Calculated properties

At the r2SCAN level, Mg₂Y₃ (P4/mmm) shows a cell parameter a of 3.761 Å, a lattice constant c of 20.47 Å, a theoretical density of 3.617 g/cm^3, a mean NN distance of 3.326 Å, a minimum distance from Mg to its nearest neighbors of 3.289 Å and a distance from Mg to its farthest first-shell neighbor of 3.306 Å. According to r2SCAN, TiMo3W2PtIr (Pm) has a theoretical density of 14.64 g/cm^3, a mean NN distance of 2.536 Å, a cell parameter a of 4.986 Å, a unit-cell parameter b of 4.963 Å, a lattice constant c of 5.001 Å and a cell angle beta (conventional cell) of 90.02 °. At the HSE06 level, PbBr2 (Pnma) (on the lattice of PbCl2) shows a calculated Eg (direct) of 4.051 eV. According to PBEsol+D3, InAlPBi (P3m1) (remark: without LO-TO splitting) has a highest-frequency Γ mode without LO–TO splitting of 410 1/cm. At the r2SCAN+D3(BJ) level, ZrPtSe₂Te₂ (P3̄m1) shows a volume per atom of 26.2 Å^3/atom. At the PET-MAD-S 1.6 (machine-learned potential) level, ScInAl₂N₄ (Cmmm) (at p = 6 GPa) shows a volume per atom of 10.0 Å^3/atom. At the r2SCAN level, AuSbSe (C2/m) shows an average of the 4 shortest interatomic distances from the Se site of 2.740 Å. At the MACE-MPA-0 (machine-learned potential) level, Be₂SnGeSb₄ (I4̄) shows a wavenumber of the lowest-lying optical phonon at the Brillouin zone centre (negative if imaginary) of 61.70 1/cm. At the LDA level, RbLiSe (P4/nmm) shows a calculated band-gap energy of 2.21 eV. At the PBEsol level, Ba₂AuN (R3m) shows a wavenumber of the lowest-lying optical phonon at the Brillouin zone centre (negative if imaginary) of 54.46 1/cm. According to r2SCAN, orthorhombic zinc germanium dinitride (under uniaxial strain of -1% in the [001] direction) has a distance from Ge to its farthest first-shell neighbor of 1.867 Å and a ⟨ε⊥⟩ of 0.202 %. According to SevenNet-0 (machine-learned potential), MnFe (C2/m) has a volume per atom of 10.7 Å^3/atom. According to LAK, Zn₄HgS₂Te₃ (Cm) (remark: doubtful: it includes the strain energy of another functional's geometry) has a ΔHf of -0.60 eV/atom. At the r2SCAN-L level, TaNi₆Ga (P4/mmm) (remark: doubtful: it includes the strain energy of another functional's geometry) shows a ΔHf of -0.34 eV/atom. According to LDA, AlGeTaO6 (P42nm) (remark: doubtful: it includes the strain energy of another functional's geometry) has a ΔHf of -2.85 eV/atom. At the LDA (VWN) level, Y₂ScAlN₄ (C2/m) (uniaxial strain ∥ [010]: +2%, transverse dimensions constant) shows a calculated Eg (direct) of 1.164 eV. According to r2SCAN+rVV10, HgCN2 (P21/c) (remark: doubtful: it includes the strain energy of another functional's geometry) has a ΔHf of 0.39 eV/atom. In the lab, HgCN2 (phase not stated) shows a formation enthalpy of 276 kJ/mol (298 K). According to HSE06, Sr₂Pd₃CuBi₄ (P4̄m2) (under uniaxial strain of -1.6% in the [100] direction) has a volume per atom of 25.3 Å^3/atom. At the vdW-DF2 level, ZrNi₂In₅ (I4/mmm) (+0.5% (001) biaxial strain) shows a N(E) within ~0.2 eV of EF of 0.453 states/eV per atom, an elastic strain energy of 0.283 meV per atom and an average in-plane stress (tensile positive) of 0.452 GPa. According to SevenNet-l3i5 (machine-learned potential), NaScS₂ (P6₃/mmc) (remark: without LO-TO splitting) has a highest-frequency Γ mode without LO–TO splitting of 380 1/cm. At the rev-vdW-DF2 level, HfNbS₃Te (P3m1) (under uniaxial strain of -1.5% in the [11̄00] direction) shows a volume per atom of 21.9 Å^3/atom. According to r2SCAN, Zn₅SeTe₄ (I4̄m2) has a B0 of 52 GPa. According to HISS, GdCoGe₃ (I4mm) (keeping the LaCoGe₃ lattice) has a N(E) within ~0.2 eV of EF of 0.234 states/eV per atom, a near-EF spin polarization of -7.41 % and a maximum site-projected spin moment of 7.117 Bohr magnetons. At the mTASK level, V₄MnRu (P4/mmm) (shear strain of +4.5% between the [100] and [001] directions) shows a calculated band-gap energy of 0.00 eV. According to r2SCAN, VAu₇ (I4/mmm) has a magnetic moment per atom of 0.34 μ_B/atom. According to r2SCAN+D4, Si2HCl5 (P21/c) (+1.2% uniaxial strain along [001]) has a calculated band-gap energy of 5.39 eV. At the HSE06 level, moganite (SiO2) (C2/c) (+3% shear strain between [010] and [001]) shows a calculated band-gap energy of 7.78 eV. As measured, unstrained SiO2 (phase not stated) has a band gap of 9.0 eV (300 K). At the rev-vdW-DF2 level, TaRe₃Se₆Te₂ (P6̄m2) shows a magnetic moment per atom of 0.01 μ_B/atom. At the DSH level, Sr₂ZrPbO₆ (C2/m) shows a calculated band-gap energy of 4.83 eV. At the N12 level, LiNbPtZn (F-43m) (remark: doubtful) shows a static dielectric constant κ of 37.4. At the r2SCAN+D3(BJ) level, VSn₂Se₆ (C2/m) (under uniaxial strain of +3% in the [010] direction) shows a distance from V to its farthest first-shell neighbor of 2.585 Å and a ⟨ε⊥⟩ of -1.033 %. According to MS2, SiSe3 (P21/m) has a calculated Eg (direct) of 0.587 eV.